DFT results

interstitial B in the coincidence interface between N-terminated WC-type TaN(0001) and Si-terminated CoSi2(111), one solute per 0.86 nm² of interface, lattice-matched at 7:12 surface cells with a 10.9° twist, mismatch strain of -2.2% and -2.2% taken up by TaN by RPBE (remark: not checked against measurements; an idealized interface, with no sites tried inside the TaN; a lower structure may exist; the clean interface may be only metastable) → segregation energy at the most stable site, relative to an interstitial site in bulk CoSi2 (negative = favourable) -2.91 eV
N_i at the CoSi2(111)/Ti(0001) CSL interface (Si-terminated CoSi2), one solute atom per 0.86 nm², with Ti strained -2.2% and -2.2% to fit a 7:12 surface-cell match at 10.9° rotation by RPBE (remark: not checked against measurements; an idealized interface, with no sites tried inside the Ti; the partner has distorted; the interface was relaxed in a higher electronic state) → segregation energy at the most stable site, relative to an interstitial site in bulk CoSi2 (negative = favourable) -5.15 eV